1. HfSnS₄ (C2/m), sheet, 2 layers: DFT-PBE IP 6.53 eV
2. europium(II) sulfide (EuS) (Fm3̄m): DFT-PBEsol highest spin moment of any atom 6.534 μ_B
3. Y₂ScGaAl₂N₆ (C2): PET-OMat-S (machine-learned potential) atomic volume 11.5 Å3/atom
4. ZrO2 (P42/nmc), (100) surface, 9.0 Å film: RPBE electron affinity 2.19 eV; vs expt.: ZrO2 (phase not stated): electron affinity 2.5 eV